Simulation summary

At the r²SCAN on HSE06 geometries level, the point defect Mo_Ga in wurtzite GaN (space group P6₃mc) (charge +2, spin 1/2, about Cs symmetry, nucleus: Ga with 4 N at 1.93 to 2.03 Å, 3.26 Å from the atom with the most spin, mean of 2 alike) shows an e²qQ/h for ⁶⁹Ga of 25.2 MHz and a net unpaired spin inside the atomic Voronoi polyhedron of 0.011 electrons.

At the PBEsol on HSE06 geometries level, the point defect Li_Ga in β-Ga₂O₃ (space group C2/m) (charge 0, spin 1, on the Ga site with 4 O at a mean 1.84 Å, about C1 symmetry, nucleus: Ga with 4 O at 1.82 to 1.89 Å, 3.54 Å from the atom with the most spin) shows an e²qQ/h for ⁶⁹Ga of -20.9 MHz and a net unpaired spin inside the atomic Voronoi polyhedron of -0.004 electrons.